{"compound": "clean W(100) surface", "system": "one impact of a neutral 25 eV He atom, incident along the normal, on a line that passes 1.65 Å from W at the top and 1.80 Å from W at the top, slab at 0 K", "method": "r2SCAN molecular dynamics", "remark": "one trajectory, not a mean", "greatest depth of the He (below the host's highest atom, negative above it) [Å]": 0.66, "closest approach of the projectile to any W atom [Å]": 1.05, "greatest recoil energy of any of the slab's W atoms [eV]": 1.53}